At the DFT-PBEsol level, the (110) face of tetragonal GeLaPt [I41md] (t_film = 7.5 Å) shows an E_surf of 1.1 J/m². According to DFT-PBE, the (100) face of t-HfO2 (t_film = 5.4 Å) has an E_surf of 1.7 J/m². According to DFT-PBE, the (10-10) surface of D019 MoCo3 [P63/mmc] (13.3 Å film) has an E_surf of 2.8 J/m². At the PET-MAD-S 1.6 (machine-learned potential) level, the (100) surface of In3NAs2 [I-4m2] (8.1 Å film) shows an E_surf of 0.6 J/m². At the PET-OMat-S (machine-learned potential) level, the (001) face of orthorhombic BNi [Cmcm] (t_film = 7.5 Å) shows an E_surf of 2.4 J/m². At the MACE-MPA-0+D3(BJ) (machine-learned potential) level, the (11-20) face of hexagonal CHf [P63mc] (t_film = 5.7 Å) shows an E_surf of 2.4 J/m². As measured, CHf (phase not stated) has a mean surface energy of 1.825 J/m² (1773 K, multiphase equilibrium). According to DFT-PBE, the (11-20) face of trigonal C4Si3Ta [P3m1] (t_film = 7.8 Å) (remark: doubtful: it includes the strain energy of another functional's geometry) has an E_surf of 2.2 J/m². According to r2SCAN+SOC, the (110) surface of HfZrC2 [P4/mmm] (4.7 Å film) has an E_surf of 1.9 J/m². According to DFT (r2SCAN), the (001) face of bcc Fe (t_film = 4.3 Å) (remark: doubtful: it includes the strain energy of another functional's geometry) has an E_surf of 2.5 J/m². Experimentally, Fe (Im-3m) has a mean surface energy of 1.95 J/m² (in ultra high vacuum or helium). At the DFT-PBEsol level, the (010) face of monoclinic AsGaInP [Cm] (t_film = 8.1 Å) shows an E_surf of 0.6 J/m². According to PET-OMat-S (machine-learned potential), the (010) face of orthorhombic MoTaW [Fmm2] (t_film = 11.5 Å) has an E_surf of 2.8 J/m². According to DFT-PBEsol, the (0001) face of trigonal Co2Mn [P-3m1] (t_film = 5.9 Å) (remark: doubtful) has an E_surf of 2.6 J/m². At the DFT (r2SCAN) level, the (10-10) face of 2H-GaSb (t_film = 14.9 Å) shows an E_surf of 0.5 J/m². At the Stillinger-Weber (force field) level, the (10-10) face of 4H-SZn (t_film = 16.7 Å) shows an E_surf of 1.0 J/m². According to optB86b-vdW, the (0001) surface of WPb2 [P6222] (7.6 Å film) (remark: doubtful: it includes the strain energy of another functional's geometry) has an E_surf of 0.9 J/m². At the DFT-PBEsol level, the (110) face of tetragonal LaNaS2 [I41/amd] (t_film = 4.1 Å) shows an E_surf of 0.7 J/m². At the r2SCAN+rVV10 level, the (100) face of ε-Ag3Sn [Pmmn] (t_film = 4.8 Å) (remark: doubtful: it includes the strain energy of another functional's geometry) shows an E_surf of 0.9 J/m². At the DFT-PBEsol level, the (100) face of orthorhombic AlGaP2 [Pmn21] (t_film = 5.8 Å) shows an E_surf of 0.9 J/m². At the DFT-PBE level, the (001) face of monoclinic Ag2Ni3Sn2 [C2/m] (t_film = 15.2 Å) shows an E_surf of 1.0 J/m². According to DFT-PBE, the (001) face of rock-salt BrRb (t_film = 10.2 Å) has an E_surf of 0.1 J/m². According to DFT-PBE, the (100) face of orthorhombic TiW2 [Fmmm] (t_film = 7.8 Å) (remark: doubtful: it includes the strain energy of another functional's geometry) has an E_surf of 3.1 J/m². According to PET-OMat-S (machine-learned potential), the (110) face of cubic CMo [F-43m] (t_film = 8.2 Å) has an E_surf of 1.6 J/m². At the DFT-PBEsol level, the (010) face of monoclinic AlAs6GaIn4 [Cm] (t_film = 12.6 Å) shows an E_surf of 0.6 J/m². According to DFT-PBEsol, the (111) face of cubic Ag3Zn [Pm-3m] (t_film = 4.6 Å) has an E_surf of 0.9 J/m².